First-principles data

With SevenNet-0 (machine-learned potential), we obtain for Al₄ZnGa (P4/mmm, #123) a lowest optical-branch frequency at the BZ center (negative for an imaginary mode) of -30.90 cm^-1.
Calculations on HfTi₂SiO₈ (Imm2, #44) with PBEsol yield a me* of 1.61 m_e.
Calculations on BeO (P42/mnm) (+4.5% biaxial strain in the (110) plane, other dimensions held) with r²SCAN (remark: without LO-TO splitting) yield an ω_max(Γ) of 921 cm^-1. Experimentally, unstrained BeO (bromellite, P63mc) has a highest zone-centre phonon of 1097 cm⁻¹ (Raman).
With PBEsol, we obtain for Al2InGa2As5 (Cm) (+1.2% biaxial strain in the (010) plane) a lowest optical-branch frequency at the BZ center (negative for an imaginary mode) of 52.45 cm^-1.
Calculations on Pb₂Zn₂BiSbF₂ (P4mm, #99) with PET-MAD-S 1.6 (machine-learned potential) yield a mean atomic volume of 22.2 A^3/atom.
Calculations on SrAg₃AlGa (P6₃/mmc, #194) with MACE-MPA-0 (machine-learned potential) yield a ΔHf of -0.25 eV per atom.
With MACE-MPA-0 (machine-learned potential), we obtain for Zr₂Cu₄Si₃Ge (Amm2, #38) a mean atomic volume of 14.7 A^3/atom.
Calculations on AgZn₃InS₅ (P1, #1) (at 1 GPa) with DSH yield a calculated lowest direct bandgap of 3.028 eV.
With PET-OMAD-S (machine-learned potential), we obtain for Hf2WAl3 (R-3m) a B0 of 141 GPa.
With PBEsol, we obtain for Ba₂CaNbSe₆ (C2/m, #12) a N(E) within ~0.2 eV of EF of 0.280 states/eV per atom, an arithmetic mean of the Voigt and Reuss shear moduli of 18.04 GPa, a VRH Young's modulus of 47.95 GPa, a Poisson's ratio (Voigt–Reuss–Hill average) of 0.329, a speed of sound (longitudinal, polycrystalline) of 3.670 km/s and a transverse sound velocity vt of the polycrystalline aggregate of 1.853 km/s.
With LDA, we obtain for MoGaOI4 (C2) a maximum local spin moment of 0.697 μ_B.
With HSE03, we obtain for GaBP₂ (R3m, #160) a calculated Eg of 0.94 eV.
With HISS, we obtain for BaMgN₁₂ (F222, #22) a mean atomic volume of 14.1 A^3/atom.
Calculations on K₃HfZr₂Te₆ (Cm, #8) with PBEsol (remark: doubtful: it relaxed to a cell whose proportions differ from the given one's by over 8%) yield a B0 of 38 GPa.
With r²SCAN, we obtain for MgLuAlO4 (Imma) (-1% uniaxial strain along [010]) a calculated lowest direct bandgap of 3.810 eV.
With r²SCAN, we obtain for Sn₂Bi₂TeS₄ (Cm, #8) a direction-averaged hole mass mh (harmonic mean) of 0.217 m_e, an ω_max(Γ) of the simulation cell of 247.6 cm^-1 and an E_mix (ref. Sn₂Bi₂Te₅ and Sn₂Bi₂S₅, both Cm) of -3.138 meV atom⁻¹.
With PBEsol, we obtain for V₆SiAs (Pm3̄, #200) a lowest optical-branch frequency at the BZ center (negative for an imaginary mode) of 158.1 cm^-1.
Calculations on Rb3As (Fm-3m) with HSE06 yield a calculated lowest direct bandgap of 1.113 eV.
With PBEsol, we obtain for Mg₇ZnO₈ (R3̄m, #166) a lowest optical-branch frequency at the BZ center (negative for an imaginary mode) of 83.47 cm^-1, a directionally averaged lattice thermal conductivity κL at 300 K of 16.32 W m-1 K-1, a lattice thermal conductivity perpendicular to the c axis at 300 K of 19.52 W m-1 K-1, a c-axis lattice thermal conductivity at 300 K of 9.916 W m-1 K-1 and an isotopically pure lattice thermal conductivity κ_pure at 300 K, averaged over x, y and z of 17.34 W m-1 K-1.
Calculations on ZrS₂ (R3̄m, #166) with r2SCAN+D3(BJ) yield a length of lattice vector a of 3.674 Å, a lattice parameter c of 52.96 Å, a ρ of 3.750 g/cc, an average nearest-neighbour interatomic distance of 2.563 Å, a shortest S–X distance (X in the first shell) of 2.563 Å and a d_max from S to its first coordination shell of 2.563 Å. Measurements on ZrS2 (C6 (CdI2 type), P-3m1) find a density of 3.87 g/cm³ (298 K).
With mBEEF, we obtain for Ta₂Si (P3̄m1, #164) (-2% biaxial strain in the (10-10) plane) a mean atomic volume of 16.8 A^3/atom.
With PBEsol, we obtain for RbLi₂BiBr₃Cl₃ (P1, #1) (+0.5% biaxial strain in the (100) plane) a total (electronic + ionic) dielectric constant of 9.2.
With MACE-MPA-0 (machine-learned potential), we obtain for NiSiO₃ (R3̄, #148) (-2.25% uniaxial strain along [0001]) a mean atomic volume of 9.0 A^3/atom.
With r²SCAN, we obtain for BaPbBO3Br (P3) a calculated Eg of 4.42 eV.
Calculations on BaCa₂Y (P4/mmm, #123) with HSE06 yield a calculated Eg of 0.00 eV.
With r²SCAN, we obtain for WPtNi₂ (I4̄m2, #119) (remark: without LO-TO splitting) an ω_max(Γ) of 253 cm^-1.
Calculations on 1T-NbSe₂ (P3̄m1, #164) (+1.5% uniaxial strain along [1-100], other dimensions held) with rVV10 yield a calculated Eg of 0.00 eV. In the lab, unstrained NbSe2 (2H, P63/mmc) shows a band gap of 0 eV (a metal, no gap).
With HISS, we obtain for Cs₃CuF₆ (P1̄, #2) a mean atomic volume of 20.5 A^3/atom.
Calculations on AgGaSe2O8 (C2/m) (-3% biaxial strain in the (001) plane) with HSEsol yield a calculated Eg of 3.45 eV.
With OFR2, we obtain for LaSi (Pnma) (on the lattice of ZrSi) a N(E) within ~0.2 eV of EF of 0.699 states/eV per atom.
With PBEsol, we obtain for Ba₂SrO₃ (Immm, #71) a B0 of 81 GPa.
Calculations on Sr4Li3AgAs4 (Imm2) with MS1 (remark: doubtful) yield a me* of 0.39 m_e.